HfZrTiN$_{3}$ (P3m1), +1% strain along [0001], no Poisson relaxation by rev-vdW-DF2 => density of states within about 0.2 eV of the Fermi energy 0.359 states/eV per atom
nickeline (NiAs) (P6$_{3}$/mmc), +2% biaxial (10$\bar{1}$0) strain at constant perpendicular cell length by PW91 => density of states within about 0.2 eV of the Fermi energy 0.586 states/eV per atom, average Fermi velocity 5.338 10⁵ m/s
PdAu (R-3m), +2.25% biaxial strain in the (0001) plane, other dimensions held by revPBE => density of states within about 0.2 eV of the Fermi energy 0.648 states/eV per atom, average Fermi velocity 4.868 10⁵ m/s, strain energy 15.46 meV atom⁻¹, mean biaxial stress (tension positive) 6.034 GPa
WMoCuAl5 (P4/mmm), +1.6% biaxial strain in the (001) plane, other dimensions held by PW91 (remark: doubtful) => density of states within about 0.2 eV of the Fermi energy 0.137 states/eV per atom
WNbCN (Pmm2) by DFT-PBE => density of states within about 0.2 eV of the Fermi energy 0.118 states/eV per atom
Al4TeSeP2 (Fmm2) by SCAN => density of states within about 0.2 eV of the Fermi energy 0.306 states/eV per atom
Pt$_{3}$Pd$_{5}$ (Cmm2) by DFT-PBE => density of states within about 0.2 eV of the Fermi energy 1.932 states/eV per atom
VWC (Pmn2$_{1}$), uniaxial strain ε = -1.6% along [100] by DFT (r2SCAN) => density of states within about 0.2 eV of the Fermi energy 0.511 states/eV per atom
HfZrN2 (P-3m1) by DFT-PBEsol (remark: doubtful) => density of states within about 0.2 eV of the Fermi energy 0.289 states/eV per atom
Sn$_{2}$GeSi (C2/m) by DFT (r2SCAN) (remark: doubtful) => density of states within about 0.2 eV of the Fermi energy 0.035 states/eV per atom
rock-salt BiSe by PBE+D3(BJ) => density of states within about 0.2 eV of the Fermi energy 0.725 states/eV per atom, ΔE relative to P$\bar{3}$m1 144.0 meV atom⁻¹
CSi$_{2}$ (Imma) by DFT (LDA) => density of states within about 0.2 eV of the Fermi energy 0.304 states/eV per atom
RuCoNiSi$_{6}$ (Imm2), at 16 GPa by DFT-PBE => density of states within about 0.2 eV of the Fermi energy 0.304 states/eV per atom
CaGa$_{6}$ (Pm$\bar{3}$m) by DFT (r2SCAN) => density of states within about 0.2 eV of the Fermi energy 0.143 states/eV per atom
HfMo$_{2}$N$_{3}$ (P$\bar{3}$m1) by DFT (LDA) => density of states within about 0.2 eV of the Fermi energy 0.503 states/eV per atom
ZrSnSe4, sheet, +0.8% biaxial strain in its plane by PBE+SOC => density of states within about 0.2 eV of the Fermi energy 0.202 states/eV per atom
TaMoS$_{4}$ (Pm) by r2SCAN+rVV10 => density of states within about 0.2 eV of the Fermi energy 0.403 states/eV per atom
Pb$_{2}$ZnS$_{2}$Te (I4mm), at 4.5 GPa by DFT (LDA) => density of states within about 0.2 eV of the Fermi energy 0.209 states/eV per atom
HfTiSi$_{2}$ (Cmmm), at 5 GPa by DFT-PBEsol => density of states within about 0.2 eV of the Fermi energy 0.453 states/eV per atom
SnSi2 (Imma) by DFT (r2SCAN) => density of states within about 0.2 eV of the Fermi energy 0.093 states/eV per atom
TiRu$_{3}$CN$_{3}$ (P3m1) by LAK => density of states within about 0.2 eV of the Fermi energy 0.513 states/eV per atom
CaScSi (P4/nmm) by DFT-PBE => density of states within about 0.2 eV of the Fermi energy 1.157 states/eV per atom
rock-salt VN (Fm$\bar{3}$m) by WC => density of states within about 0.2 eV of the Fermi energy 0.817 states/eV per atom, average Fermi velocity 4.395 10⁵ m/s
Zr$_{2}$TaNbN$_{4}$ (Pmm2), biaxially strained by -1% in the (001) plane by LDA (VWN) => density of states within about 0.2 eV of the Fermi energy 0.322 states/eV per atom
Sn$_{3}$Al (P4/mmm), keeping the In$_{3}$Al lattice by DFT-PBE => density of states within about 0.2 eV of the Fermi energy 0.561 states/eV per atom
BaEuNi$_{4}$P$_{4}$ (C2/m), biaxially strained by +1.2% in the (100) plane by DFT-PBEsol (remark: doubtful) => density of states within about 0.2 eV of the Fermi energy 0.866 states/eV per atom, spin polarisation of the electronic states near the Fermi level 18.18 %
CuAu$_{2}$Sb$_{2}$ (I4/mmm), keeping the LiAu$_{2}$Sb$_{2}$ lattice by DFT-PBE => density of states within about 0.2 eV of the Fermi energy 0.467 states/eV per atom
Pt$_{2}$Ni$_{2}$GeSi$_{3}$ (Pm), uniaxial strain ε = -0.75% along [100] by WC => density of states within about 0.2 eV of the Fermi energy 0.264 states/eV per atom
HfPtSe$_{4}$ (C2/m), biaxially strained by -2.4% in the (100) plane by r2SCAN+D3(BJ) => density of states within about 0.2 eV of the Fermi energy 0.066 states/eV per atom, strain energy 11.74 meV atom⁻¹, mean biaxial stress (tension positive) -3.277 GPa
MnFePdNi5 (P4/mmm), -1.6% biaxial strain in the (100) plane by DFT-PBEsol => density of states within about 0.2 eV of the Fermi energy 0.710 states/eV per atom, spin polarisation of the electronic states near the Fermi level -37.08 %, highest spin moment of any atom 3.420 Bohr magnetons, strain energy 5.580 meV atom⁻¹, mean biaxial stress (tension positive) -4.942 GPa
AgCuPdSn (F$\bar{4}$3m) by DFT-PBE => density of states within about 0.2 eV of the Fermi energy 0.342 states/eV per atom, average Fermi velocity 9.804 10⁵ m/s
TaW$_{2}$Ge$_{3}$Si$_{3}$ (I4mm) by MS2 => density of states within about 0.2 eV of the Fermi energy 0.232 states/eV per atom